Simulation summary

zirconium tungstate (P-3m1) was studied in r²SCAN+rVV10 (remark: doubtful: it relaxed to a cell whose proportions differ from the given one's by over 8%), where its effective mass of electrons equals 0.80 m0.